Simulation summary

* MnPt3O8 (R-3m): HSEsol (remark: not the ground state) net magnetic moment 0.25 μB/atom
* (11-20)-oriented Hf2ZrNbN4 surface (R-3m), slab thickness = 6.3 Å: MS-B86bl density of states within about 0.2 eV of the Fermi level 0.483 states/eV per atom
* (101)-oriented La2Rh2Pd surface (P4/mbm), slab thickness = 3.4 Å: PBEsol surface energy 1.07 J/m2
* Cd4MnS4Se (I-4): HISS net magnetic moment 0.50 μB/atom
* (11-20)-oriented ScInN2 surface (P3m1), slab thickness = 3.6 Å: PBEsol surface energy 1.42 J/m2
* CsTlBr2 (R-3m), Te_Br, 1-in-14 replacement: HSE06 (remark: doubtful: it includes the strain energy of another functional's geometry) substitution energy 2.79 eV
* (001)-oriented TiCoP surface (Pnma), slab thickness = 10.2 Å: HISS theoretical band gap 0.00 eV
* AgCu3Zn4 (P4/mmm), Zn_Cu^{×} (site 3 of 3), 32-site supercell: HSE06 density of states within about 0.4 eV of the Fermi level 0.213 states/eV per atom
* MnFe6Ge (P-6m2): PBEsol (remark: doubtful) density of states within about 0.4 eV of the Fermi level 1.090 states/eV per atom, spin polarisation near the Fermi level -5.89 %, largest spin moment on one atom 2.316 μB
* Sr2Ca2La4In7Sn (Cm), pair arrangement: intermediate: optB88-vdW (remark: doubtful: it includes the strain energy of another functional's geometry) interaction energy of the pair (negative for attraction) 0.080 eV
* (010)-oriented CdZnS2 surface (Pmc21), slab thickness = 6.9 Å: r2SCAN electron affinity 3.69 eV
* Bi4Te4SO (P2/m): HSE06+D3(BJ) mean electron effective mass 0.07 m_e
* AgIn4AlTe8 (P-42m): LAK formation energy -0.48 eV/atom
* Pd6Ag2B (Fm-3m), (111) surface, 13.9 Å film: HSE06 density of states within about 0.2 eV of the Fermi level 0.211 states/eV per atom
* α-cristobalite GeO2 (P41212), Cu substituting for Ge, 1 in 8: r2SCAN net spin moment of the cell 3 μB, largest spin moment on one atom 1.109 μB
* InGa3P2As2 (P3m1): PBE0 theoretical widest gap near the Fermi level 2.057 eV, theoretical gap between filled and empty levels 2.057 eV
* (001)-oriented NbVSi surface (Pnma), slab thickness = 11.8 Å: HSE06 work function 4.10 eV
* Y2Fe3RuAs2P2 (C2): mBEEF density of states within about 0.4 eV of the Fermi level 0.394 states/eV per atom
* Mg3ZnSe4 (P-43m), Te_Se, dopant: Te, 25%: r2SCAN theoretical widest gap near the Fermi level 2.340 eV, theoretical gap between filled and empty levels 2.340 eV
* InGaSSe (Pmn21): PBEsol volume 22.7 Å³/atom
* CsKIn2Pb2 (P4mm): r²SCAN-L (remark: doubtful) density of states within about 0.4 eV of the Fermi level 0.212 states/eV per atom
* Ca2BN (C2/m), Ca_i^{×}, 24-site supercell: AM05 density of states within about 0.4 eV of the Fermi level 0.379 states/eV per atom
* Rh2CoSe6 (C2/m), (100) surface, 9.1 Å film: PBEsol+DMFT largest lasting moment of a d shell in the paramagnet 0.311 μB, largest instantaneous moment of a d shell 1.440 μB, mass enhancement of the quasiparticles 1.289
* CsHg2GaSe4, (001) film, about 9 Å thick (on the ordered crystal's own axes): vdW-DF3-opt2 electron affinity 4.16 eV
* (100)-oriented Cu2CdGeS4 surface (I-42m), slab thickness = 10.9 Å: PET-OMat-S+D3(BJ) (machine-learned potential) surface energy 1.03 J/m2
* Fe2Pd8Ag (C2/m), (100) surface, 13.2 Å film: HSE12 (remark: doubtful: the cells may be in different spin or electronic states, so their differences needn't come from the stated change) work function 4.54 eV
* ScZrAl (I4mm), Hf substituting for Zr, 1 in 9: SevenNet-l3i5 (machine-learned potential) (remark: doubtful: it relaxed to a cell whose proportions differ from the given one's by over 8%) substitution energy 0.06 eV
* ThCr2Si2-type NdCo2P2: PBEsol+DMFT largest lasting moment of a d shell in the paramagnet 0.375 μB, largest instantaneous moment of a d shell 1.393 μB, mass enhancement of the quasiparticles 1.696
* (10-10)-oriented Mg5Bi surface (P-62m), slab thickness = 4.8 Å: rMS-RPBEl (remark: doubtful: it includes the strain energy of another functional's geometry) surface energy 0.71 J/m2
* Li3VF6 (C2/c), neutral V-on-Li antisite (site 5 of 5), 60-atom cell, from the pure elements: HSE06 (remark: doubtful: it includes the strain energy of another functional's geometry) formation energy 1.78 eV
* Pb4Sn3S7 (Cm), V_Pb^{×} (site 3 of 4), 42-atom cell, μi = μi(pure element): HSE06 (remark: doubtful: it includes the strain energy of another functional's geometry) formation energy 1.16 eV
* TiAgZnIn (P4mm): r2SCAN formation energy -0.14 eV/atom